Computed values

| compound | space group | system | functional | remark | result |
|---|---|---|---|---|---|
| a-In–Ga–Zn–O with cation ratio In:Ga:Zn = 2:2:1 | - | O atom (bonded to 2 In and 2 Ga; 3.97 Å from the defect) at interstitial H (charge +1; as a hydroxyl; nearest metals Ga at 2.4 Å, In at 2.5 Å, Zn at 2.8 Å, Ga at 2.9 Å and In at 3.4 Å) | HSE06 on r2SCAN geometries | such values missed their lab check; a learned potential made the glass | nuclear quadrupole coupling constant C_Q of ¹⁷O -1.42 MHz |
| amorphous In-Ga-Zn oxide (In:Ga:Zn = 2:1:2) | - | O atom (neighbours Zn at 1.93 Å (which has 4 O), Zn at 1.98 Å (4 O), Zn at 2.00 Å (4 O), In at 2.11 Å (5 O); 2.29 Å from the defect) at an O vacancy (charge +2; the missing O was bonded to 1 Ga and 3 Zn; nearest metals Ga at 1.8 Å, Zn at 2.0 Å, Zn at 2.2 Å, Zn at 2.7 Å and In at 3.6 Å) | HSE06 on r2SCAN geometries | such values missed their lab check; a learned potential made the glass | nuclear quadrupole coupling constant C_Q of ¹⁷O -2.35 MHz; EFG asymmetry parameter η 0.56 |
| glassy InGaZnO4 | - | O atom (of a hydroxyl; neighbours Ga at 1.89 Å (which has 5 O), In at 2.08 Å (5 O); H at 1.013 Å; 1.01 Å from the defect) at interstitial H (charge +1; as a hydroxyl; nearest metals Ga at 2.5 Å, In at 2.6 Å, In at 2.7 Å, In at 2.9 Å and Ga at 2.9 Å) | LAK on r2SCAN geometries | such values missed their lab check; a learned potential made the glass; includes a lasting rearrangement of the glass; the sign means little, as η is near 1 | nuclear quadrupole coupling constant C_Q of ¹⁷O -3.71 MHz; EFG asymmetry parameter η 0.86 |
| a-In–Ga–Zn–O with cation ratio In:Ga:Zn = 3:1:2 | - | O atom (bonded to 3 In and 1 Zn; 3.73 Å from the defect) at interstitial H (charge +1; as a hydroxyl; nearest metals Zn at 2.3 Å, Zn at 2.3 Å, In at 2.6 Å, In at 2.9 Å and In at 3.0 Å) | DFT (r2SCAN) | not checked against measurements; a learned potential made the glass; without the cell's charged background, about 0.2 eV higher per unit of positive charge; with the core hole its sign may differ | ΔEB(O 1s, initial state) with respect to the pristine-film O average -0.15 eV; initial-state O 1s core-level shift (CLS) from the same atom's binding energy in the pristine structure 0.23 eV |
| monoclinic HfO2 | P21/c | Mn migration by the interstitial mechanism, path: the lowest for long-range travel within one plane, charge +3 | DFT (r2SCAN) | a rival form or path lies close; not checked against measurements | ΔVm (> 0 if the migration barrier rises under compression) 17.6 Å³ |
| H⁺ bound to O at the 180° (010) domain wall in orthorhombic Pca2_1 ZrO2 | - | 3-coordinate O site, defect at (0.25, 0.75, 0.25) of the nonpolar prototype cell, charge state +1, one per 54 Å² of a wall that preserves the tetragonal pattern and polar-layer registry and moves with each O staying in its cation tetrahedron | LDA on r2SCAN+rVV10 geometries | not checked against measurements | domain-wall motion barrier without the defect, for the same wall area 0.174 eV |
| an isolated pair of neutral B and Sc atoms | - | lowest electronic state found, the interaction energy over the bare nuclei's repulsion | scalar-relativistic r2SCAN | not checked against measurements | screening function of the repulsive pair potential at 0.8 Å 0.0316; screening function of the repulsive pair potential at 0.9 Å 0.0204; screening function of the repulsive pair potential at 1 Å 0.0130; screening function of the repulsive pair potential at 1.1 Å 0.00839; screening function of the repulsive pair potential at 1.2 Å 0.00541; screening function of the repulsive pair potential at 1.3 Å 0.00332 |
| alpha-quartz silicon dioxide | - | Cr replacing Si, most stable geometry for each charge state | DFT (r2SCAN) | the supercell may bias an open shell's anisotropy; not checked against measurements | dE_f/dε_∥ ((001) biaxial strain, tension positive, charge state +1, EF = E_VBM) 3 meV/%; strain derivative of the defect formation energy for uniaxial stress along [100] (tensile strain positive), charge state +1, EF at the VBM, minimum over defect orientations 1 meV/%; formation energy change per unit tensile strain under [100] uniaxial stress, highest value over orientations, q = +1, EF at the valence band maximum 2 meV/% |
| Ru(0001) with Au in a quarter of its top layer | - | - | DFT (PBEsol) | the added element's arrangement is assumed | work function φ 5.2 eV |
| 4H-silicon carbide | P63mc | Ti–vacancy complex (Ti_Si–Va_Si), 4H polytype, charge -2, spin 1, on the hexagonal site of Si and the quasi-cubic site of Si, about Cs symmetry, nucleus: Si with 4 C at 1.83 to 1.91 Å, 1.83 Å from the atom with the most spin, mean of 2 alike, the highest in isotropic coupling's size of 3 such | hybrid DFT (HSE06) | - | spin-up minus spin-down electron count in the atom's Voronoi cell 0.002 electrons; PAW-sphere s spin population of the atom -0.003 electrons; integrated p spin density inside the atomic PAW sphere -0.006 electrons; d-orbital spin population in the atom's PAW sphere 0.007 electrons |
| TaB2 | P6/mmm | Al migration by the vacancy mechanism, on Ta's site, paired with a vacancy of Ta | optB86b-vdW on r2SCAN geometries | not checked against measurements; activation energies built on it missed their lab check | migration energy in the (001) plane 5.04 eV; upper bound on the 3D migration barrier 7.80 eV; peak energy of the highest impurity–vacancy exchange step, measured from the most strongly bound impurity–vacancy pair 1.18 eV |
| O at the Σ11 [1-10] symmetric tilt grain boundary with (113) boundary plane in fcc Ir | - | sitting substitutionally on Ir positions, solute excess counted as 2.72 solute atoms per nm² | LAK + Landauer transport | the same calculation in r2SCAN missed its lab check on pure metals' clean boundaries | excess specific resistance relative to the clean boundary 0.189 fΩ m²; area-specific resistance 0.489 fΩ m²; mean electron reflectivity 49.5 %; specific Landauer conductance (per unit area) 1.013 ×10¹⁵ S/m² |
| Mo | Im-3m | C-C pair (interstitial C), 108-site supercell, 1.48 Å apart, sharing no host neighbours, each C beside 4 Mo | DFT (r2SCAN) | - | relaxation volume change ΔV_rel on pairing 0.6 Å³; max. displacement of a matrix atom 0.38 Å; lower of the 2 different partial charges on carbon from Bader analysis -1.08 e; higher of the 2 different partial charges on carbon from Bader analysis -1.07 e; d_min(C-Mo) 1.96 Å |
| BF3 on a β-Si3N4(0001) substrate with NH2 and NH areal densities of 6.0 and 6.0 nm⁻², respectively | - | molecularly adsorbed at 0.67 per nm² | ωB97M-V//r2SCAN+rVV10 | not checked against measurements | adsorption energy, defined as E(adsorbate/surface) − E(surface) − E(free adsorbate) -1.44 eV |
| one Ag atom on free-standing pristine hexagonal bilayer SiO2 | - | where it lands, in a periodic sheet of 84 atoms | HSE06+rVV10 on r2SCAN+rVV10 geometries | - | HOMO level, with the atom-side vacuum level as zero -4.62 eV; lowest unoccupied level relative to vacuum on the atom side -3.08 eV |
| AlN(0001) with three NH2 and one NH3 per four surface Al atoms | - | reaction N-H* + MoOF4 → N-MoOF3* + HF, at a gas pressure of 10 Pa, in a 1.00 nm² simulation cell | transition-state theory on rev-vdW-DF2//r2SCAN+rVV10 | this method missed its lab check on sticking probabilities; an unconfirmed saddle; includes a surface proton's move; other bonds change too; the polar slab has an unscreened field; the saddle may be that of another motion; with estimated vibrations | log10 of the net turnover frequency in s⁻¹ at 150 °C, neglecting competing reactions 1.6; log10 of the net turnover frequency in s⁻¹ at 250 °C, neglecting competing reactions 1.3; log10 of the net turnover frequency in s⁻¹ at 350 °C, neglecting competing reactions 1.1; log10 of the net turnover frequency in s⁻¹ at 450 °C, neglecting competing reactions 1.0 |
| silicon | - | Zn–vacancy pair (Zn_Si–Va_Si), total spin moment of 1 μB in the -1 charge state and 2 μB in the -2 charge state, with a metastable structure in the -2 charge state | HISS | it has rearranged away from the named sites; the spin is unsure; one vibration describes it poorly; such values missed their lab check | HR factor, q = -1, starting at the q = -2 geometry 11; effective phonon energy at charge -1, -1/-2 configuration coordinate 10 meV; HR factor, q = -2, starting at the q = -1 geometry 20; effective phonon energy at charge -2, -1/-2 configuration coordinate 11 meV; 0 K emission peak width (FWHM) for capture of a CBM electron by the -1 charge state 0.03 eV |
| gas-phase silylation reaction SiCl(CH3)3 + SiH4 → CH3SiCl(CH3)SiH3 + CH4 | - | - | PBE0-D3(BJ)//ωB97X-D3(BJ) | not checked against measurements | enthalpy of activation at 298 K (singlet pathway, from separated reactants) 284.6 kJ mol⁻¹ |
| gallium(III) nitride | - | F–P complex (F_N–P_N), most stable geometry for each charge state | hybrid DFT (HSE06) | not checked against measurements | relaxation volume of the defect with charge +2, electron chemical potential at the VBM 21.0 Å³; relaxation volume for q = +2, EF at the CBM 33.2 Å³; dE_f/dε_∥ ((001) biaxial strain, tension positive, charge state +2, EF = E_VBM) -467 meV/%; strain derivative of the defect formation energy for uniaxial stress along [100] (tensile strain positive), charge state +2, EF at the VBM, minimum over defect orientations -164 meV/%; formation energy change per unit tensile strain under [100] uniaxial stress, highest value over orientations, q = +2, EF at the valence band maximum -149 meV/% |
| an interstitial N2 molecule in amorphous In-Ga-Zn oxide (In:Ga:Zn = 4:2:3) | - | at a site beside a void where it rests at charge 0 as an N2 molecule, with N bonded to no metal, and N bonded to no metal, Fermi level at the conduction band minimum, against N2 gas | DFT (r2SCAN) | a learned potential made the glass; not checked against measurements; without dispersion; one site in one model | energy of formation for charge state 0 1.92 eV |
| S substituting for Si at the coincidence interface of tetragonal MoSi2(110) with Si-terminated 3C-SiC(111) | - | 0.71 nm² of interface per solute atom, surface cell ratio 4:9, relative rotation 0.1°, residual SiC strain -2% / -2.3% | DFT (PBEsol) | the same calculation in r2SCAN missed its lab check; an idealized interface, with no sites tried inside the SiC; includes a transfer of charge that parted faces wouldn't have | Δ(2γ_int) per solute atom in the Rice-Wang model, solute on the SiC fracture surface (negative = embrittling) -1.14 eV |
| gas-phase reaction BH2(OH) → BH + H2O | - | - | PBE0-D3(BJ) | - | absolute wavenumber of the transition state's imaginary normal mode 1296 cm⁻¹; B-H distance of the breaking bond at the TS 1.567 Å; B-O distance of the breaking bond at the TS 1.571 Å; forming O-H bond length in the transition state 1.057 Å |
| a-In–Ga–Zn–O with cation ratio In:Ga:Zn = 1:3:2 | - | O atom (bonded to 3 Ga; 3.70 Å from the defect) at interstitial H (charge -1; as a hydroxyl; nearest metals Ga at 2.5 Å, Zn at 2.5 Å, Ga at 2.6 Å, In at 3.0 Å and Zn at 3.4 Å) | LAK on r2SCAN geometries | such values missed their lab check; a learned potential made the glass; metals trap two of the electrons, and in HSE06 such forms are almost never as stable as charge +1 | nuclear quadrupole coupling constant C_Q of ¹⁷O 5.73 MHz |
| rutile stannic oxide | P42/mnm | In–H complex (In_Sn–H_i), most stable geometry for each charge state | hybrid DFT (HSE06) | not checked against measurements | formation energy change ΔE_form of the defect in charge state 0 for a -1.5% hydrostatic change in cell volume 119 meV; formation energy change ΔE_form of the defect in charge state 0 for a +1.5% hydrostatic change in cell volume -118 meV; formation enthalpy change of the defect in charge state 0 with -2% equibiaxial strain in the (001) plane 206 meV; formation enthalpy change of the defect in charge state 0 with +2% equibiaxial strain in the (001) plane -199 meV; formation enthalpy change of the defect in charge state 0 with uniaxial loading along [100] to -1% strain, preferred orientation -5 meV; formation enthalpy change of the defect in charge state 0 with uniaxial loading along [100] to +1% strain, preferred orientation -46 meV |
| gaseous WSF3 | - | name: trifluorosulfidotungsten | ωB97M-V//ωB97X-D3(BJ) | - | W 5d contribution to the orbital occupied by the extra electron at the optimized anion geometry 67 %; W 6s contribution to the orbital occupied by the extra electron at the optimized anion geometry 25 %; F 2p contribution to the orbital occupied by the extra electron at the optimized anion geometry 4 %; √⟨r²⟩ of the excess-electron orbital at the anion's equilibrium structure 1.5 Å |
| the gas-phase reaction Zn(nBu)Cl → ZnCl + nBu | - | - | ωB97M-V//PBE0-D3(BJ) | this method missed its lab check | bond dissociation enthalpy at 298 K 294.6 kJ mol⁻¹; free energy change ΔG for the reaction at 298 K, 1 bar 244 kJ mol⁻¹; free energy change ΔG for the reaction at 500 K, 1 bar 208 kJ mol⁻¹; free energy change ΔG for the reaction at 700 K, 1 bar 172 kJ mol⁻¹ |
| an O vacancy near the interface of amorphous Al2O3 on amorphous InGaZnO4 | - | 1.4 Å into the amorphous Al2O3 from interface 2, total charge +1, reaction: H in the O vacancy → the vacancy + H on a nearby anion | DFT (r2SCAN) | one path at one site in one model; not checked against measurements | ETS − EIS 2.53 eV |
| bare W(110) | - | reaction Mo(NMe2)4 → Mo(NMe2)3* + NMe2* (Mo(NMe2)4 = tetrakis(dimethylamido)molybdenum) at a full inhibitor layer of aniline (bound by aniline → C6H6N* + ½ H2; 2.0 per nm²), 1.48 nm² cell | rev-vdW-DF2//r2SCAN+rVV10 | not checked against measurements; a product has no bond to the surface, and might desorb | energy change of reaction from isolated reactants to adsorbed products 0.22 eV |
| PdBe5 | F-43m | geometry optimized at the r²SCAN level | HSE06 + Boltzmann transport with a constant mean free path | the same calculation in r2SCAN missed its lab check | apparent carrier conc. n_Hall at 295 K (from magnitude of avg. RH) 0.722 ×10²² cm⁻³; Hall mobility at 295 K divided by the mean free path in nm 3.34 cm2/V·s |
| gas-phase adduct of TaF5 with HCl preceding protonolysis to TaClF4 and HF | - | multiplicity: singlet | ωB97M-V//ωB97X-D3(BJ) | not checked against measurements | 298 K enthalpy referenced to the isolated reactants -27.0 kJ mol⁻¹ |
| monoclinic P21/c Hf0.5Zr0.5O2 | - | -2% biaxial strain relative to the polar phase's (101) plane, lowest-energy orientation for this phase, one Hf16Zr16O64 SQS cell | HSE06 on r2SCAN+rVV10 geometries | not checked against measurements; the monoclinic phase is strongly distorted | theoretical band gap 6.0 eV |
| Ni(MeCp)2 adsorbed on bare Cu(111) | - | molecularly adsorbed at 1.14 per nm² | r2SCAN+rVV10 | - | deformation energy of the substrate 0.03 eV; deformation energy of the adsorbate 0.07 eV; adsorbate-surface interaction energy E_int at the adsorbed geometry -1.19 eV; non-local dispersion part of the adsorption energy -0.67 eV |